Simulation summary

Co3Pd4Ni3 (Cm, monoclinic) | PBEsol | net moment: 0.90 μB per atom
TiReSe4 (P-6m2, hexagonal), with the lattice vectors of WReSe4 | PBE+D3(BJ) | net moment: 0.08 μB per atom